compound	case	functional	remark	result
P63mc phase of AlN incorporating 3.0×10²¹ Te atoms per cm³ in place of 6.25% of its N atoms	neutral dopants on a regular lattice, r2SCAN cell of the dopant-free crystal, SOC off	TASK on r2SCAN geometries	not checked against measurements; the structure may be peculiar to so small a cell	computed second-lowest minority-spin impurity band in the forbidden gap, mean energy relative to the valence band edge 0.87 eV; computed onset of the second-lowest minority-spin impurity band within the bandgap above E_VBM 0.15 eV; computed top of the second-lowest minority-spin impurity band in the band gap, measured from the valence-band maximum 1.43 eV; fractional occupancy of the second-lowest impurity band in the band gap, minority spin 100 %; fraction on Te of the second-lowest minority-spin impurity band in the band gap 47 %; site-projected weight on the neighbors of Te (second in-gap impurity band from the bottom, minority spin) 11 %
4H-SiC (space group P6₃mc) in which Tl replaces 2.78% of the C atoms (1.3×10²¹ cm⁻³)	charge-neutral periodic doping, hexagonal site bonded to 4 silicon atoms, cell fixed to the undoped r2SCAN lattice, dopant site symmetry 3m, no spin-orbit interaction	r2SCAN	not checked against measurements; another form is close in energy, and other methods may prefer it	computed second-lowest minority-spin impurity band in the forbidden gap, mean energy relative to the valence band edge 1.64 eV; computed onset of the second-lowest minority-spin impurity band within the bandgap above E_VBM 1.32 eV; computed top of the second-lowest minority-spin impurity band in the band gap, measured from the valence-band maximum 2.40 eV; fractional occupancy of the second-lowest impurity band in the band gap, minority spin 82 %; fraction on Tl of the second-lowest minority-spin impurity band in the band gap 32 %; site-projected weight on the neighbors of Tl (second in-gap impurity band from the bottom, minority spin) 27 %